First-principles data

According to GGA-PBEsol, the Cu_{Zn} defect in ordered Cd0.75Zn0.25S0.25Se0.75 (space group Amm2) (1 in 4) has an energy of substitution of 1.6 eV.